Computed values

With CCSD(T)//ωB97X-D3(BJ), we obtain for gaseous Fe(CO)3(PH3) (name: tricarbonyl(phosphine)iron) (remark: not checked against measurements; spin-contaminated) a vertical detachment energy of the anion of 2.34 eV.
With B2GP-PLYP-D3(BJ)//ωB97X-D3(BJ), we obtain for gaseous VPhCl3 (name: trichloro(phenyl)vanadium) (remark: not checked against measurements; spin-contaminated) a vertical detachment energy of the anion of 3.89 eV.
Calculations on gaseous PdCpH (name: (cyclopentadienyl)hydridopalladium) with B2GP-PLYP-D3(BJ)//ωB97X-D3(BJ) (remark: not checked against measurements; lacks the spin-orbit correction) yield a vertical detachment energy of the anion of 2.18 eV.